Calculated properties

r2SCAN+rVV10 on r2SCAN geometries run on (100) face of silicon, 2×1 reconstructed and covered with one hydrogen per dimer atom, after 6.8 hydrogen atoms per square nanometer are swapped for fluorine, recoil ejection of SiF from the surface, kick along the outward normal to the group SiF as a whole, which has 3 Si-Si bonds to the surface and whose Si lies 1.51 Å below the highest atom, 1.18 nm² cell at 0 K (remark: the same calculation in r2SCAN missed its lab check on differences between elements' cohesive energies) finished: frozen-atom removal energy (to take neutral SiF far away with every atom frozen) = 6.45 eV